DFT results

formula & symmetry & method & volume [Å³/atom] \\
\hline
ThOsSiO & P4/nmm & r2SCAN meta-GGA & 16.8 \\
TiW2O7 & C2/c & HSE06+D3 & 11.0 \\
Ag$_{16}$Zn$_{15}$MnF$_{48}$ & I4/mmm & r2SCAN meta-GGA & 12.7 \\
AgGaSnO$_2$ & P$\bar{3}$ & r2SCAN+rVV10 & 14.7 \\